- Mo2NbW8 (space group C2/m), at 6 GPa: r2SCAN meta-GGA D(E) averaged from about 0.4 eV below to about 0.4 eV above E<sub>F</sub> 0.415 states/eV per atom
- VAu2 (space group Cmcm), +1.2% biaxial strain in the (010) plane: vdW-DF2 D(E) averaged from about 0.4 eV below to about 0.4 eV above E<sub>F</sub> 0.866 states/eV per atom, largest single-site spin moment (m<sub>max</sub>) 2.238 Bohr magnetons
- BaEu<sub>2</sub>Cu<sub>6</sub>Al<sub>3</sub> (space group #12): PBEsol+SOC D(E) averaged from about 0.4 eV below to about 0.4 eV above E<sub>F</sub> 1.254 states/eV per atom, largest single-site spin moment (m<sub>max</sub>) 6.505 Bohr magnetons, highest atom-resolved orbital moment m<sub>L</sub> in absolute value 0.428 Bohr magnetons
- Zr<sub>4</sub>S<sub>2</sub>Se<sub>5</sub>Te (space group #156), biaxially strained by -1.5% in the (0001) plane: sX-LDA D(E) averaged from about 0.4 eV below to about 0.4 eV above E<sub>F</sub> 0.173 states/eV per atom
- WTa<sub>2</sub>Al<sub>8</sub> (space group #12): LDA (VWN) D(E) averaged from about 0.4 eV below to about 0.4 eV above E<sub>F</sub> 0.403 states/eV per atom
- L12 FePd<sub>3</sub>, magnetic ordering: ferromagnetic: vdW-DF-cx D(E) averaged from about 0.4 eV below to about 0.4 eV above E<sub>F</sub> 1.014 states/eV per atom, degree of spin polarisation around E<sub>F</sub> -51.27 %, largest single-site spin moment (m<sub>max</sub>) 3.338 Bohr magnetons; vs experiment: FePd3 (ordered, Pm-3m): ordered moment = 3.1 μB (for Fe)
- La4Ni6Au2SiGe7 (space group I-42m): AM05 D(E) averaged from about 0.4 eV below to about 0.4 eV above E<sub>F</sub> 0.579 states/eV per atom
- VSn<sub>2</sub>PtS<sub>8</sub> (space group #10), [100] axis strained uniaxially by -1.2%: r2SCAN+rVV10 D(E) averaged from about 0.4 eV below to about 0.4 eV above E<sub>F</sub> 0.277 states/eV per atom, degree of spin polarisation around E<sub>F</sub> 55.07 %, largest single-site spin moment (m<sub>max</sub>) 1.276 Bohr magnetons, energy relative to the unstrained structure 1.161 meV/atom, uniaxial stress σ (positive in tension) -1.454 GPa
- PuPt<sub>3</sub> (space group #123): HSE06 hybrid DFT (remark: not the ground state) D(E) averaged from about 0.4 eV below to about 0.4 eV above E<sub>F</sub> 0.598 states/eV per atom, largest single-site spin moment (m<sub>max</sub>) 4.198 Bohr magnetons
- Ta<sub>2</sub>Sn<sub>3</sub>SSe<sub>9</sub> (space group #156): GGA-PBEsol D(E) averaged from about 0.4 eV below to about 0.4 eV above E<sub>F</sub> 0.282 states/eV per atom
- PtRhNiAl<sub>3</sub> (space group #139): r2SCAN meta-GGA D(E) averaged from about 0.4 eV below to about 0.4 eV above E<sub>F</sub> 0.365 states/eV per atom
- La<sub>5</sub>Zn<sub>2</sub>Sn (space group #140): r2SCAN meta-GGA D(E) averaged from about 0.4 eV below to about 0.4 eV above E<sub>F</sub> 1.091 states/eV per atom
- NbSn<sub>3</sub>Se<sub>7</sub>Te (space group #156): DFT-LDA D(E) averaged from about 0.4 eV below to about 0.4 eV above E<sub>F</sub> 0.592 states/eV per atom
- MnFe<sub>2</sub>Si (space group #221): optPBE-vdW (remark: not the ground state) D(E) averaged from about 0.4 eV below to about 0.4 eV above E<sub>F</sub> 0.977 states/eV per atom, degree of spin polarisation around E<sub>F</sub> 70.96 %, largest single-site spin moment (m<sub>max</sub>) 2.910 Bohr magnetons
- Sb<sub>6</sub>SeS<sub>5</sub> (space group #1), at 0.5 GPa: HSE06+D3(BJ) D(E) averaged from about 0.4 eV below to about 0.4 eV above E<sub>F</sub> 0.057 states/eV per atom
- GaSb (space group #205), biaxially strained by -0.8% in the (111) plane: HSE06 hybrid DFT D(E) averaged from about 0.4 eV below to about 0.4 eV above E<sub>F</sub> 0.082 states/eV per atom